DFT results

crystal & space group & case & method & DOS within ~0.2 eV of E$_F$ [states/eV per atom] \\
\hline
WCr & Pm-3m & (110) surface, 8.5 Å film & DFT-LDA & 1.060 \\
AuAg3 & Cmcm & - & GGA-PBEsol & 0.308 \\